Calculated properties

SevenNet-0 (machine-learned potential) gives Pb3CdS4 (Pmmm) a volume of 25.5 A^3/atom. MACE-MPA-0 (machine-learned potential) gives RuNi (P3m1, no. 156) a volume of 12.6 A^3/atom. GGA-PBEsol predicts that GeSi$_{2}$O$_{6}$ (C2, no. 5) (ε$_{biax}$ = +1% in the (001) plane) has a volume of 13.3 A^3/atom. MACE-MPA-0 (machine-learned potential) predicts that Ti$_{4}$CN$_{3}$ (Cmmm, no. 65) has a volume of 9.6 A^3/atom. Tersoff (force field) predicts that ordered Ge$_{0.25}$Si$_{0.75}$ (P$\bar{4}$m2, no. 115) (ε$_{biax}$ = -1.5% in the (001) plane) has a volume of 20.3 A^3/atom. GGA-PBEsol predicts that RuAg (Cmmm) has a volume of 15.1 A^3/atom. DFT-LDA predicts that NaAlS$_{2}$ (I4$_{1}$/amd, no. 141) has a volume of 17.3 A^3/atom. RPBE predicts that InGa2Sb2As (Imm2) has a volume of 31.4 A^3/atom. r²SCAN gives Heusler FeCo$_{2}$Ge a volume of 11.6 A^3/atom. rev-vdW-DF2 predicts that Ge$_{4}$SSe$_{2}$Te (Pm, no. 6) has a volume of 24.1 A^3/atom. DFT-LDA gives GeSi$_{2}$ (P3m1, no. 156) (ε_[0001] = +1%, uniaxial) a volume of 20.4 A^3/atom. SevenNet-0 (machine-learned potential) predicts that La$_{4}$Al$_{3}$FeO$_{12}$ (Im$\bar{3}$m, no. 229) (ε$_{biax}$ = -1.2% in the (001) plane) has a volume of 11.2 A^3/atom.